Crystal; Symmetry; System; Theory; Result
monoclinic CdCaSrS₃; C2/c, monoclinic; keeping the SrCaMgS₃ lattice; M08-HX; calculated lowest direct bandgap 5.855 eV
trigonal CuCo₂Ti₃; P-3m1, trigonal; -; WC; "DOS within ~0.2 eV of EF 1.041 states/eV per atom; spin polarization around the Fermi energy 25.14 %; maximum site-projected spin moment 0.656 μ_B"
cubic CoWTa₂; Fm-3m, cubic; keeping the Ta₂WRu lattice; mBEEF; "DOS within ~0.2 eV of EF 0.551 states/eV per atom; ⟨vF⟩ 4.229 10⁵ m/s; spin polarization around the Fermi energy 46.05 %; maximum site-projected spin moment 1.493 μ_B"
trigonal ZrSc₂N₃; P-3m1, trigonal; -; PBEsol+SOC; calculated VBM–CBM gap 0.0 eV